gaseous TaO(NH2)3, name: triamidooxotantalum / B2GP-PLYP-D3(BJ)//ωB97X-D3(BJ) (remark: not checked against measurements) / adiabatic ionization potential: 8.92 eV
one Zn atom on free-standing graphene with a 555-777 divacancy / RPBE on r2SCAN+rVV10 geometries (remark: the same calculation in r2SCAN+rVV10 missed its lab check) / adsorption energy at the most stable site, relative to the isolated atom (positive = bound): -0.11 eV / ΔE_TS for atom permeation, referenced to the gas-phase atom: 5.80 eV / energy at the most stable site relative to an adatom on the pristine sheet: 0.01 eV / transition-state energy for passing through the sheet, relative to an adatom on the pristine sheet: 5.70 eV
C2F6 adsorbed on α-cristobalite SiO2(101) with 4.9 single silanols per nm², coverage 0.61 per nm², intact / r2SCAN+rVV10 (remark: this method missed its lab check) / adsorption energy E_ads (negative = exothermic): -0.32 eV
Mo(111)/Pca2_1-Hf0.5Zr0.5O2(111)/Mo(111) junction in short circuit, 6 cation planes thick, ordered alloy, bcc Mo strained to fit the film, abrupt single-domain model, polarization counted from cubic fluorite / r2SCAN+rVV10 (remark: not checked against measurements; the electrode is strained by up to 7.2%) / zero-field surface-normal polarization of the local structure at mid-thickness (cubic fluorite taken as P = 0): 36.4 μC/cm² / electric flux density at the center of the film: 37.4 μC/cm² / mid-film strain along the film normal, referenced to bulk with identical in-plane lattice constants: -0.1 %
bare Rh(111), Cl atom (bonded to Zr, and to Rh of the surface; one of 4 alike) of intact adsorbed ZrCl4, coverage 1.01 per nm² / PBEsol ΔSCF on r2SCAN+rVV10 geometries (remark: its lab check passed, but had no case like this) / BE(Cl 2p3/2) relative to the Fermi edge with single-line experimental calibration: 198.37 eV
amorphous MoO3 with an OH density of 4.1 nm⁻², as a model of native Mo oxide, reaction O-H* + Ru(dmbd)(CO)3 → O-Ru(CO)3(dmbd·H)* (Ru(dmbd)(CO)3 = tricarbonyl(2,3-dimethylbutadiene)ruthenium), 1.46 nm² cell, gas at 10 Pa / transition-state theory on r2SCAN+rVV10 (remark: this method missed its lab check on sticking probabilities; a lower path may exist; a structure isn't fully relaxed; an electron probably moves on adsorption; one patch of a glass that a learned potential made; the path was followed in a higher electronic state; the product can fall back, so it assumes a further step that takes 1 s) / base-10 logarithm of the per-site net rate in s⁻¹ at 150 °C, assuming no competing reactions: -1.9 / base-10 logarithm of the per-site net rate in s⁻¹ at 250 °C, assuming no competing reactions: -4.3 / base-10 logarithm of the per-site net rate in s⁻¹ at 350 °C, assuming no competing reactions: -6.0 / base-10 logarithm of the per-site net rate in s⁻¹ at 450 °C, assuming no competing reactions: -7.2
antipolar Pbca phase of HfO2 with Mg substituted on 3.12% of the cation sites and 1.56% of the O sites vacant for charge compensation, clamped to the polar phase's (001) plane at +3% biaxial strain, in its own lowest orientation, one quasi-random Hf31MgO63 cell / r2SCAN+rVV10 / Bader charge of Mg (average): 1.77 e / Bader charge of Hf (average): 2.73 e / Bader charge of O (average): -1.37 e
CH on Mo(321), 1.11 nm² cell / r2SCAN+rVV10//rev-vdW-DF2 (remark: the surface itself rearranges; at best metastable in rev-vdW-DF2) / integral formation energy per adsorbate at 11.7 nm⁻², CH4(g)/H2(g) references: 0.70 eV
perovskite SrHfO3 with 1 Y_Hf and 1 Nb_Hf substitutions in 8 formula units, lowest arrangement found, stress-free, space group P-1 / DFT (LDA) (remark: not checked against measurements) / computed E_g: 2.88 eV
single F-for-O substitution in a low-density model of amorphous InGaZnO4 at 4.75 g/cm³, mean over sites, Fermi level at the conduction band minimum, against ½F2 and ½O2 / DFT-r2SCAN (remark: a learned potential made the glass; not checked against measurements; some of its traps are shallow in r2SCAN, and may ionise in a larger cell) / charged-state formation energy (q = -1): 0.19 eV
hexagonal InN, Si-for-In substitution (Si(In)) / DD-RSH-CAM (remark: a further charge may be stable; this method missed its lab check) / highest stable charge q: 1 e / lowest charge state that is stable: 0.00 e
rutile SnO2 (P42/mnm), Ga-for-Sn substitution (Ga(Sn)), charge 0, spin 1/2, about C2v symmetry, nucleus: Sn with 6 O at 2.05 to 2.09 Å, 4.84 Å from the atom with the most spin, mean of 4 alike / PBEsol on HSE06 geometries / local spin population from Voronoi analysis: 0.000 electrons